First-principles data

Compound, Symmetry, Case, Functional, Remark, Result
rhombohedral indium gallium zinc oxide, R3m, "Br-for-O substitution (Br_{O}), on the 3a site with 1 Ga + 3 Zn neighbours at a mean 1.98 Å", DD-RSH-CAM + a hydrogenic model with r2SCAN's band mass, the host's gap may be too wide; this method missed its lab check, (0/+) charge transition level above the VBM 4.44 eV; (0/+) charge transition level below the CBM 0.03 eV
polar orthorhombic ZrO2 (space group Pca2_1) with 12.5% of the cations replaced by Gd and 12.5% by Nb, -, "stress-free, one quasi-random Zr24Gd4Nb4O64 cell, single domain, axis 1 the long one and 3 along the polarization as counted from fluorite", DFT (LDA), "not checked against measurements; uncertain, as one strain is very soft", d33 -5.1 pm/V; d31 -1.6 pm/V; d32 -2.8 pm/V; d15 -2.6 pm/V; d24 11.4 pm/V
gaseous Mo(CO)3(PMe3)⁺, -, "doublet, cation of: tricarbonyl(trimethylphosphine)molybdenum", ωB97X-D3(BJ), -, zero-point vibrational energy 3.817 eV
wurtzite AlN containing 16.7 at.% gadolinium relative to total cations, -, "(0001) film at 0% biaxial strain, one quasi-random Al40Gd8N48 cell", r2SCAN+rVV10, not checked against measurements, clamped static relative permittivity perpendicular to the c axis 9.41; static dielectric constant along c at fixed strain 11.41
Al(N(CH3)2)2* + CuCl* → Al(N(CH3)2)2Cl* + Cu* on the Al-terminated θ-CuAl2(001) surface, -, -, optB88-vdW//rev-vdW-DF2, "the same calculation in rev-vdW-DF2 missed its lab check; the barrier may be too low, as DFT didn't follow the whole path", Ea relative to separately adsorbed reactants 0.62 eV
α-cristobalite SiO2(101) with 4.9 Q³ silanols/nm², -, "C atom (in C3H8Si; bonded to 2 H and Si) of the adsorbed product of the step O-SiMe3* + H → O-SiMe2(CH2)* + H2 (earlier: SiMe3(NMe2) binds at O-H and loses NMe2 as HNMe2), coverage 0.61 per nm²", HSE06 ΔSCF on r2SCAN+rVV10 geometries, "not checked against measurements; the product may have lower forms; less sure, as electrons probably drifted into a level that the hole pulls down; about the mean of a spin-split line", C 1s core-level shift relative to C bonded to 3 H and one Si in gas-phase SiMe3(NMe2) 0.71 eV
"TiSi2(001) (Strukturbericht C54, clean surface)", -, "surface Ti atom (bonded to 8 Si, and to O of the adsorbate; level with the adsorbate-free surface's top heavy atom) beside intact adsorbed iPrOH, coverage 0.64 per nm²", r2SCAN on r2SCAN+rVV10 geometries, "the thin slab distorts; the surface is metastable, as it has a lower form", ground-state q_Bader(Ti) 1.34 e; Bader charge of Ti with the core hole (hole charge included) 0.94 e
CHNHC(ads) → CNHC(ads) + H(ads) on the Ni(111) surface, -, -, RPBE//rev-vdW-DF2, not checked against measurements, "surface reaction energy ΔE, each adsorbate in its own cell 0.26 eV"
CoAl, Pm-3m, "F trapped at a vacancy of Al, F next to 4 Al and 1 Co, one Co atom moved from its own site to a site of Al", r2SCAN+rVV10 on rescaled r2SCAN geometries, "not checked against measurements; run without spin, though r2SCAN would give the crystal moments; run without spin, though it lies lower with spin", "vacancy trapping energy of interstitial fluorine neglecting zero-point energy (positive when trapping is favorable) 2.65 eV; vacancy trap binding energy for the fluorine interstitial (attraction positive, r2SCAN ZPVE included) 2.69 eV"
Pd5In3, Pbam, "r2SCAN structure, axes c < a < b", r2SCAN + spin-orbit coupling + Boltzmann transport with a constant relaxation time, the same calculation in r2SCAN missed its lab check on Hall coefficients for a constant mean free path; the mean Hall coefficient's sign depends on the scattering that is assumed, "295 K ordinary Hall coeff. (low field, B along a, − for electrons, + for holes) 0.206 ×10⁻¹⁰ m³/C; normal Hall coefficient at 295 K (low field along b, negative for n-type conduction) -0.357 ×10⁻¹⁰ m³/C; low-field ordinary Hall coefficient RH at 295 K for B ∥ c 1.21 ×10⁻¹⁰ m³/C; direction-averaged initial slope dρ_H/dB of the ordinary Hall resistivity at 295 K (negative if electron-like) 0.354 ×10⁻¹⁰ m³/C"
cluster of 2 palladium atoms on the ruthenium (0001) surface with a quarter monolayer of oxygen ordered (2×2) in hcp hollow sites, -, "lowest form found, unreacted with the surface", RPBE, the same calculation in r2SCAN+rVV10 missed its lab check; this method wrongly makes the bulk metal magnetic, E_form per atom (vs. bulk metal) 0.51 eV
amorphous In-Ga oxide (In:Ga = 3:1), -, "O atom (bonded to 3 In; 3.39 Å from the defect) at interstitial H (charge -1; as H on metal; nearest metals In at 1.9 Å, In at 2.0 Å, Ga at 3.0 Å, In at 3.1 Å and In at 3.4 Å)", DFT-r2SCAN, such values missed their lab check; a learned potential made the glass; usually not the lowest form at this charge; includes a lasting rearrangement of the glass, electric quadrupole coupling constant C_Q of the O-17 nucleus 4.79 MHz; η (EFG) 0.26
"F/NH-terminated amorphous Si3N4 (4.3 F nm⁻², 4.3 NH nm⁻²)", -, "HfCl4 adsorbed, 1.16 nm² cell, gas at 10 Pa", transition-state theory on r2SCAN+rVV10, not checked against measurements; one patch of a glass that a learned potential made; the slab has a lower form, "log₁₀ of the equilibrium fractional surface coverage of the undissociated molecule at 250 °C, reactions excluded -4.4"
bare Cu(111), -, "one impact of a neutral 25 eV H atom, incident along the normal, aimed at a point 0.1 Å from the highest Cu atom, on a line that passes 0.10 Å from Cu at the top and 1.36 Å from Cu 2.1 Å below the top, slab at 0 K", r2SCAN molecular dynamics, "not checked against measurements; the pseudopotentials make the closest collision's repulsion too high; one trajectory, not a mean; leaves out the loss to the electrons, which may be larger", kinetic energy retained by the reflected hydrogen 23.61 eV; fraction of incident energy retained by the reflected H 94.4 %; H reflection angle (from the surface normal) 23 degrees; change in flight direction of the H projectile on reflection 157 degrees
cubic palladium, Fm-3m, "bound vacancy–oxygen pair, O next to 3 Pd, including the vacancy's formation, O taken from O2 gas", PBEsol on rescaled r2SCAN geometries, "not checked against measurements; run without spin, though r2SCAN would give the crystal moments", solution energy without ZPE correction 1.20 eV; zero-point-corrected dissolution energy (zero-point term from r²SCAN) 1.23 eV
IrO3 adsorbed on Ir(211), -, -, rev-vdW-DF2, -, "change in zero-point vibrational energy (ZPVE) upon adsorption 0.03 eV; q_ads (Bader) -1.07 e; adsorbate-induced work function change, one adsorbate per 1.09 nm² 0.26 eV; harmonic ν_max of the adsorbate 673 cm⁻¹"
gas-phase dissociation AuMe(PF3) → AuMe + PF3, -, -, ωB97M-V//ωB97X-D3(BJ), not checked against measurements, BDE at 0 K 1.44 eV
HfZrO4, Pc, "Al on Hf's site next to interstitial H, polar orthorhombic phase, Hf and Zr in alternate (001) planes, charge 0, atom: O with 1 Hf at 2.04 Å and 2 Zr at 2.05 to 2.16 Å, 1.8 Å from the defect", DFT-r2SCAN, -, O Bader charge q (ground state) -1.30 e; change in O Bader charge relative to the perfect crystal 0.04 e
"amorphous multicomponent oxide with In, Ga and Zn cations in a mole ratio of 1:3:2", -, "O atom (bonded to 1 In, 1 Ga and 3 Zn at 2.01 to 2.31 Å), defect-free, quenched sample 3", HSE06 on r2SCAN geometries, such values missed their lab check; a learned potential made the glass, electric quadrupole coupling constant C_Q of the O-17 nucleus 1.75 MHz
As dangling bond (back-bonded to two Ga and one In) with added H near the Al2O3/In0.5Ga0.5As(110) interface, -, "0.6 Å into the In0.5Ga0.5As from interface 1, the upper (110) face of In0.5Ga0.5As against Al2O3", HISS, one site in one model; the defect moves or rebonds away from this site; a lower structure may be missing; not checked against measurements, "energy of reaction for passivation, with the atomic chemical potential fixed by H2 molecules and EF at the centre of the In0.5Ga0.5As band gap (negative if energy is released) 0.37 eV"
cubic tantalum metal, Im-3m, "substrate-free layer, 0.67 nm thick, parallel to the (111) plane, 7 atomic layers, 300 K, current along [10-1], by projection on atomic spheres", DFT-r2SCAN, "magnetic here, unlike the bulk, perhaps spuriously; functionals differ widely on its moments", layer-resolved ballistic conductance fraction (layer 1 from the top) 15.9 %; layer-resolved ballistic conductance fraction (layer 2 from the top) 17.0 %; layer-resolved ballistic conductance fraction (layer 3 from the top) 11.2 %; layer-resolved ballistic conductance fraction (layer 4 from the top) 11.7 %
reaction GaBr2(g) + e⁻ → GaBr⁺(g) + Br(g) + 2e⁻, -, -, CCSD(T)//ωB97X-D3(BJ), not checked against measurements, 0 K thermochemical threshold energy 11.10 eV
the reaction MoOCl2* → MoCl2* + O* on Mo(111), -, -, optB88-vdW//rev-vdW-DF2, the same calculation in rev-vdW-DF2 missed its lab check, forward activation barrier from the adsorbed reactant 0.62 eV
orthorhombic AgCa, Cmcm, "r2SCAN structure, axes a < c < b", LAK + Boltzmann transport with a constant mean free path, the same calculation in r2SCAN missed its lab check, single-band carrier concentration at 295 K from the absolute value of the mean RH 16.8 ×10²² cm⁻³; Hall mobility μH at 295 K per nanometer of mean free path 0.281 cm2/V·s
"SiMe3(NMe2) adsorbed on Si(111), with one Cl on each top Si atom", -, "coverage 0.87 per nm², intact", HSE06-D3//r2SCAN+rVV10, not checked against measurements, "E_slab+ads − E_slab − E_ads,free -0.49 eV"
"otherwise H-covered Ge(001)-2×1, with its top layer of Si", -, "band of the bend of SiH bonded to two Ge (the higher in wavenumber of 2 such; one mode per cell) at the reacting site after the step Cl* + H* → HCl(g) (with both atoms from the first of two neighbouring top atoms that aren't dimerised (SiH-Cl and SiH-H); each site atom also has an outer H), 2.6 nm² cell", rev-vdW-DF2, the product may have lower forms, harmonic vibrational frequency 606 cm⁻¹
"clean NiSi(010) (Pnma setting, b the shortest axis)", -, "C atom (bonded to 3 F and C) of intact adsorbed CF3COOH, coverage 0.89 per nm²", r2SCAN+rVV10, "the thin slab distorts; the surface is metastable, as it has a lower form; at best metastable, as a reacted form is lower", d(C–F) 1.34 Å; d(C–C) 1.53 Å; height above the topmost non-hydrogen atom of the adsorbate-free surface 2.9 Å
"amorphous multicomponent oxide with In, Ga and Zn cations in a mole ratio of 3:1:1", -, "O atom (neighbours In at 2.02 Å (which has 5 O), In at 2.06 Å (6 O), In at 2.09 Å (6 O)), defect-free, quenched sample 4, 1 eV broadening, energy scale calibrated to ZnO's measured peak", r2SCAN with half a core hole, such values missed their lab check; a learned potential made the glass, O K-edge onset energy (σ = 0.25 Mb) 531.20 eV; absorption-weighted mean photon energy ⟨E⟩ at the O K edge from 528 to 548 eV 538.91 eV; photon energy of the 1st of 2 absorption maxima at the oxygen K edge 533.1 eV; O K-edge XAS peak position (peak 2 of 2) 542.7 eV
gaseous TaF4(OiPr)⁺, -, "doublet, cation of: tetrafluoro(isopropoxo)tantalum", ωB97X-D3(BJ), -, zero-point vibrational energy 2.863 eV
anatase TiO2 co-doped with 1 Sr substituting for Ti and 2 interstitial H per 8 formula units, -, "lowest arrangement found, stress-free, space group P2, the ideal anatase cell's axes a ≤ b, single domain at 0 K and fixed strain", DFT (LDA), the same calculation in r2SCAN+rVV10 missed its lab check, "b-axis large-signal dielectric constant κ for a ±1 MV/cm field swing 33.8; P_ind along b (E = 1 MV/cm, stiffer sense) 2.87 μC/cm2; energy-storage density W at E = 1 MV/cm (E ∥ b, stiffer polarity) 1.44 J/cm³; b-axis polarisation at 1 MV/cm relative to zero field (softer sense) 2.93 μC/cm2; dielectric energy density at 1 MV/cm applied in the more easily polarised sense of the b axis 1.47 J/cm³"
(-111)-oriented monoclinic ZrO2 after surface hydroxylation (4.5 × 10¹⁴ OH/cm² in bridging sites), -, "surface Zr atom (bonded to 6 O; 1.8 Å below the adsorbate-free surface's top heavy atom) beside reacted HfCp(NMe2)3 (turned into C11H24HfN3 (with H from the slab, on O)), coverage 0.75 per nm²", r2SCAN ΔSCF on r2SCAN+rVV10 geometries, "its lab check passed, but had no case like this; other products may be lower; less sure for a transition metal in a compound", initial-state component of the Zr 3d5/2 binding energy shift with respect to the substrate line 0.04 eV
reaction Al(iPr-amd)* → Al* + iPr-amd* on Al/Ni-terminated NiAl(110), -, "iPr-amd: N,N'-diisopropylacetamidinate", rev-vdW-DF2, this method puts whole depositions too far uphill, "surface reaction energy ΔE, each adsorbate in its own cell 1.29 eV"